Simulation summary

- SrCdO₂ (R-3m): PET-OMat-S (machine-learned potential) elastic constant C44 34.27 GPa, Poisson's ratio (Hill average) 0.349, longitudinal speed of sound in a polycrystal 4.903 km/s, transverse speed of sound in a polycrystal 2.358 km/s, elastic Debye temperature 317.1 K
- Cd₃Mg₂S₃Se₂ (R3m): PET-OMat-S (machine-learned potential) elastic constant C44 14.59 GPa, Poisson's ratio (Hill average) 0.346, longitudinal speed of sound in a polycrystal 4.234 km/s, transverse speed of sound in a polycrystal 2.052 km/s, elastic Debye temperature 230.6 K